DFT results

tetragonal BiAlNi₂Ti₂(110) slab (I4̄2d), 10.3 Å thin film / HISS+SOC / electron affinity 3.76 eV
B3 BeSe, Sn at the Se position (SnSe), site fraction 1/27 / r²SCAN / lattice constant a 5.184 Å / mean distance from the doped site to its 4 nearest neighbours 2.435 Å / change in volume per atom 1.260 %
monoclinic Ga₃InSe₄ (P2/m), two-dimensional crystal, 2-layer / HSE06+D3 / mean electron mass 0.16 m_e
chalcopyrite ZnGeAs2 (I-42d) / GGA-PBEsol / elastic constant C44 52.10 GPa / Poisson's ratio (Hill average) 0.256 / longitudinal speed of sound in a polycrystal 4.780 km/s / transverse speed of sound in a polycrystal 2.739 km/s / elastic Debye temperature 321.2 K; vs lab value: transverse speed of sound 2.73 km/s, Debye temperature 263 K (from elastic constants)
monoclinic Nb₂LuLaO₈ (P2), neutral Li interstitial (Liᵢ), supercell of 24 atoms / GGA-PBEsol / net spin moment of the cell 1 μB / largest spin moment on one atom 0.137 μB
monoclinic Al₄GaInP₂As₄ (C2/m) / r²SCAN / density of states within about 0.4 eV of the Fermi level 0.353 states/eV per atom / energy of mixing from GaAl2PAs2 and InAl2PAs2 in the Immm structure 0.076 meV/atom
kesterite Cu2ZnSnSe4 (I-4), Ca substituting for Cu (site 1 of 2), 1 in 10 / HSE / calculated widest gap near the Fermi level 0.616 eV / calculated gap between filled and empty levels 0.000 eV; vs lab value: undoped Cu2ZnSnSe4 (I-4): band gap 1.05 eV (single crystal, electrolyte electroreflectance)
alpha-GeTe (R3m), Mg substituting for Ge, 1 in 16 / r²SCAN / substitution energy -1.65 eV
CdAt2, neutral At-on-Cd antisite in a sheet, 36-atom cell / HSE (remark: doubtful) / calculated widest gap near the Fermi level 1.100 eV
rhombohedral Th₂S₂SeH₂ (R3̄m), two-dimensional crystal, 1 layer thick / r2SCAN+D3(BJ) / height between the outermost atoms 7.279 Å / lattice constant a 4.018 Å
trigonal Ga₂InTeSe₂ (P3m1), P at the Te position (PTe) (site 2 of 2), site fraction 1/8 / r²SCAN (remark: doubtful: the moment doesn't fit the electron count, so bands are partly filled on this k-mesh) / net spin moment of the cell 0.567 μB / largest spin moment on one atom 0.084 μB
L12 Rh₃Ta (Pm3̄m), Al at the Rh position (AlRh), doped with 3.7% aluminum / GGA-PBEsol / density of states within about 0.4 eV of the Fermi level 0.548 states/eV per atom
Co2Cu5Al5 (P3m1), Pt substituting for Co (next to 6 Al and 6 Co), 25% Pt / r²SCAN (remark: doubtful: two programs disagree under PBEsol) / lattice constant c 24.26 Å
Y2Pd2Ga (P4/mbm), (100) surface, 11.2 Å film / HSE (remark: doubtful: it includes the strain energy of another functional's geometry) / surface energy 1.33 J/m2
cubic Cu₃ZnO₄ (Pm3̄m) / PBEsol+DMFT / largest lasting moment of a d shell in the paramagnet 0.922 μB / largest instantaneous moment of a d shell 0.963 μB
rhombohedral AgRuCa₂O₆ (R3), K at the Ca position (KCa) (site 1 of 2), site fraction 1/14 / HISS / calculated widest gap near the Fermi level 1.285 eV / net spin moment of the cell 6 μB / largest spin moment on one atom 1.828 μB